Computed values

## InGaZnO4 (amorphous, low density, 5.53 g/cm³), O atom (bonded to 1 In, 1 Ga and 1 Zn; 2.72 Å from the defect) at an O vacancy holding one H (charge +1; as H on metal; the missing O was bonded to 1 Ga and 2 Zn; nearest metals Zn at 2.1 Å, Ga at 2.2 Å, Zn at 2.5 Å, Zn at 3.3 Å and Ga at 3.8 Å)
r²SCAN results
remark: such values missed their lab check; a learned potential made the glass; includes a lasting rearrangement of the glass
oxygen-17 quadrupolar coupling C_Q: 4.54 MHz
quadrupolar asymmetry parameter ηQ: 0.80